Simulation summary

| Crystal | System | Functional | Remark | Areal number density of film O to electrode Ti contacts [per nm²] | Shortest O(film)–Ti(electrode) distance [Å] | Average length of interfacial contacts between O atoms of the film and Ti atoms of the electrode [Å] | Areal number density of film Zr to electrode Ti contacts [per nm²] | Shortest Zr(film)–Ti(electrode) distance [Å] | Average length of interfacial contacts between Zr atoms of the film and Ti atoms of the electrode [Å] |
|---|---|---|---|---|---|---|---|---|---|
| short-circuited TiN(111)/Hf0.5Zr0.5O2(001)/TiN(111) capacitor with a polar Pca2_1 film and Ti-terminated electrodes | 8 cation planes thick, ordered alloy, rock-salt TiN strained to fit the film, single domain, polarization counted from cubic fluorite, with Sn in place of all the outermost cations at its top interface, polarized toward the top interface, at the interface that the polarization points away from | r2SCAN+rVV10 | not checked against measurements; an interface reacted | 22.7 | 2.07 | 2.15 | 13.9 | 2.94 | 3.49 |